rhombohedral Hg1 Mg1 Te2 in R3m, #160 / PBEsol / volume: 33.9 Å³ per atom